Task: estimate the PBEsol result for the (010) surface of ZrSi3O8 (Cmmm) (9.5 Å film).
Answer: computed lowest direct bandgap 2.261 eV